Computed values

RbAuC4 (R-3m) / r²SCAN+rVV10 / net magnetic moment μ: 0.00 Bohr magnetons per atom
CsRb3NaH5 (P4/nmm) / r²SCAN with spin-orbit coupling / valence-band-edge spin splitting calculated with r²SCAN: 0.000 meV / r2SCAN-calculated Rashba SOC parameter α of the VB edge: 0.00 eV Å / r2SCAN spin splitting at the conduction band minimum: 0.000 meV / r2SCAN Rashba coefficient αR at the CBM: 0.00 eV Å / valley splitting Δv of the valence band edge at the r²SCAN level: 0.000 meV